{"compound": "YGaAlN3", "space_group": "Imm2, no. 44", "method": "GW (G₀W₀@PBE)", "computed band gap [eV]": 2.15}
{"compound": "rock-salt sodium fluoride", "space_group": "Fm-3m, no. 225", "measured": "band gap = 11.6 eV (NaCl structure)", "method": "GW (G₀W₀@PBE)", "computed band gap [eV]": 10.37}
{"compound": "ordered Si0.25Ge0.75", "space_group": "P3m1, no. 156", "system": "under biaxial strain of +1.5% in the (0001) plane", "method": "PBEsol0", "computed band gap [eV]": 1.30}
{"compound": "Na2VCS", "space_group": "P-6m2, no. 187", "method": "DFT-PBEsol", "computed band gap [eV]": 0.00}
{"compound": "tin(II) fluoride", "space_group": "P41212, no. 92", "system": "+1.6% [100] uniaxial strain", "method": "DFT (LDA)", "computed band gap [eV]": 3.17}
{"compound": "Pb3ZrTi2O9", "space_group": "P4mm, no. 99", "system": "under biaxial strain of +2.25% in the (001) plane", "method": "B3LYP", "computed band gap [eV]": 3.34}
{"compound": "SrLa2SnO6", "space_group": "P21/c, no. 14", "system": "at 6 gigapascals", "method": "HSE06@PBE", "computed band gap [eV]": 3.63}
{"compound": "rhombohedral CsGeBr3", "space_group": "R3m", "method": "HSEsol", "computed band gap [eV]": 0.84}
{"compound": "IrAl", "space_group": "Pm-3m, no. 221", "system": "lattice fixed to that of CoAl", "method": "DFT-PBE", "computed band gap [eV]": 0.00}
{"compound": "CsInMo2O8", "space_group": "P-3m1, no. 164", "method": "HSE06@PBE", "computed band gap [eV]": 6.00}
{"compound": "Pb3Mo2O7", "space_group": "I4/mmm, no. 139", "method": "HSE03", "computed band gap [eV]": 0.00}
{"compound": "Ga3NAs2", "space_group": "I-4m2, no. 119", "method": "HSEsol", "computed band gap [eV]": 0.17}